First-principles data

When TiNiAg (I4mm) is calculated with PBEsol+DMFT, the long-time d-shell moment in the paramagnet (maximum over sites) is 0.111 Bohr magnetons, the largest instantaneous d-shell magnetic moment is 1.639 Bohr magnetons and the quasiparticle mass enhancement is 1.227.
We ran PBEsol+DMFT on TaNi5 (P-62m) (-4.5% uniaxial strain along [0001]) and found that its long-time d-shell moment in the paramagnet (maximum over sites) is 0.080 Bohr magnetons, its largest instantaneous d-shell magnetic moment is 1.030 Bohr magnetons and its quasiparticle mass enhancement is 1.374.
When HfTiZr2N (Pmmm) is calculated with PBEsol+DMFT, the long-time d-shell moment in the paramagnet (maximum over sites) is 0.122 Bohr magnetons, the largest instantaneous d-shell magnetic moment is 1.546 Bohr magnetons and the quasiparticle mass enhancement is 1.047.
We ran PBEsol+DMFT on ZrV2S5Se (Cm) and found that its long-time d-shell moment in the paramagnet (maximum over sites) is 0.709 Bohr magnetons, its largest instantaneous d-shell magnetic moment is 1.890 Bohr magnetons and its quasiparticle mass enhancement is 1.591.
When Co6ZnGaSn4 (P6/mmm) is calculated with PBEsol+DMFT, the long-time d-shell moment in the paramagnet (maximum over sites) is 0.493 Bohr magnetons, the largest instantaneous d-shell magnetic moment is 1.421 Bohr magnetons and the quasiparticle mass enhancement is 1.878.
When Heusler FeCo2In (Fm-3m) is calculated with PBEsol+DMFT, the long-time d-shell moment in the paramagnet (maximum over sites) is 2.678 Bohr magnetons and the largest instantaneous d-shell magnetic moment is 2.853 Bohr magnetons.
When Li3NbS3Te (R3m) (+2% biaxial strain in the (0001) plane, other dimensions held) is calculated with PBEsol+DMFT, the long-time d-shell moment in the paramagnet (maximum over sites) is 0.033 Bohr magnetons and the largest instantaneous d-shell magnetic moment is 1.667 Bohr magnetons.
When Zr2TiS3H3I3 (Cm) (on the lattice of Zr2TiS3H3Br3) is calculated with PBEsol+DMFT, the long-time d-shell moment in the paramagnet (maximum over sites) is 0.044 Bohr magnetons and the largest instantaneous d-shell magnetic moment is 1.521 Bohr magnetons.